Simulation summary

crystal; symmetry; system; functional; remark; surface energy [J/m2]
SnCo2Zr2 (100) surface; P4/mbm, tetragonal; 14.2-Å-thick slab; hybrid DFT (HSE06); doubtful: it includes the strain energy of another functional's geometry; 1.92
AuCsS (100) surface; Cmcm, orthorhombic; 10.4-Å-thick slab; DFT (PBEsol); -; 0.17
Mo5Ta3 (100) surface; I4/mmm, tetragonal; 9.0-Å-thick slab; DFT (PBEsol); -; 3.04
ScY3Mg2 (101) surface; P4/mmm, tetragonal; 13.9-Å-thick slab; DFT (LDA); doubtful: it includes the strain energy of another functional's geometry; 1.12
clinopyroxene ZnCaGe2O6 (001) surface; -; 5.2-Å-thick slab; hybrid DFT (HSE06); -; 0.84
AcHO2 (100) surface; P2_1/m, monoclinic; 4.3-Å-thick slab; SevenNet-0 (machine-learned potential); -; 0.44
FeIr2Ni8; C2/m; (110) surface, 6.8 Å film; HISS; doubtful: it includes the strain energy of another functional's geometry; 1.75
AlB2; P6/mmm; (10-11) surface, 6.1 Å film; hybrid DFT (HSE06); doubtful: it includes the strain energy of another functional's geometry; 1.84
Sn3YLa4 (101) surface; I4/mcm, tetragonal; 13.9-Å-thick slab; vdW-DF; doubtful: it includes the strain energy of another functional's geometry; 0.93
Sc3Pt2Ga3; P-62m; (10-10) surface, 12.2 Å film; r2SCAN+SOC; -; 1.68
MoPAs (110) surface; C2/m, monoclinic; 8.9-Å-thick slab; PET-OMat-S (machine-learned potential); -; 1.21
AuIrTi4 (110) surface; P4/mmm, tetragonal; 4.3-Å-thick slab; DFT (r2SCAN); -; 2.09
BiSc6Se3 (100) surface; P2_1/m, monoclinic; 10.0-Å-thick slab; DFT (PBEsol); -; 0.99
ZnIrSr2 (11-20) surface; R3m, rhombohedral; 10.8-Å-thick slab; MACE-MPA-0 (machine-learned potential); -; 0.62
KScSe2; R3m; (11-20) surface, 13.8 Å film; PET-MAD-S 1.6 (machine-learned potential); -; 0.55
Ni6VGe6 (10-11) surface; P6/mmm, hexagonal; 7.5-Å-thick slab; DFT (PBEsol); -; 1.51
AgMg3Ba4 (110) surface; P4/mmm, tetragonal; 14.8-Å-thick slab; DFT (r2SCAN); -; 0.44
RhLa2 (11-20) surface; R-3m, rhombohedral; 8.5-Å-thick slab; DFT (r2SCAN); -; 0.93
Zn3Ca2 (100) surface; Immm, orthorhombic; 8.8-Å-thick slab; HSEsol; doubtful: it includes the strain energy of another functional's geometry; 0.89
dicobalt nitride (Co2N); Pnnm, orthorhombic; (100) facet, 6.3-Å-thick slab; MACE-MPA-0 (machine-learned potential); -; 1.53
Ra2AuO3; Immm; (010) surface, 8.9 Å film; hybrid DFT (HSE06); doubtful: it includes the strain energy of another functional's geometry; 0.23
rock-salt uranium arsenide (001) surface; -; 14.2-Å-thick slab; MACE-MPA-0 (machine-learned potential); -; 0.94
MgY3Ir2RhZn2; Amm2; (010) surface, 12.3 Å film; DFT (r2SCAN); -; 1.50
Eu2CN2Cl2 (010) surface; C2/m, monoclinic; 10.3-Å-thick slab; PET-OMat-S (machine-learned potential); -; 0.38
copper germanide (Cu3Ge); I4/mmm, tetragonal; (100) facet, 3.7-Å-thick slab; DFT (PBEsol); -; 1.40
CuCo2Sc4 (10-11) surface; R-3m, rhombohedral; 11.2-Å-thick slab; DFT (r2SCAN); -; 1.67
SrHfB2C2; P-3m1; (11-20) surface, 8.9 Å film; PET-MAD-S 1.6 (machine-learned potential); -; 0.94
Ir2Rh; P-3m1; (0001) surface, 13.2 Å film; r2SCAN+SOC; -; 2.38
Co3Ta (100) surface; I4/mmm, tetragonal; 3.6-Å-thick slab; DFT (r2SCAN); -; 2.68
calcium orthostannate (Ca2SnO4); Pbam, orthorhombic; (100) facet, 5.7-Å-thick slab; optB88-vdW; doubtful: it includes the strain energy of another functional's geometry; 1.92
Sc4HfN4; R-3m; (10-11) surface, 8.2 Å film; DFT (PBEsol); -; 2.49
SrRh2SiGe; P4/nmm; (110) surface, 8.5 Å film; r2SCAN-L; doubtful: it includes the strain energy of another functional's geometry; 1.02